[r²SCAN] SrZr(PO4)2 [P-3m1, no. 164]: effective hole mass parallel to the ab plane = 9.7 m0, hole mass parallel to the c-axis = 5.2 m0
[r²SCAN+rVV10] C9H7CrO3 [P-1, no. 2]: hole effective mass along a direction 24° from [101] = 40 m0, hole effective mass along a direction 8° from [11−1] = 50 m0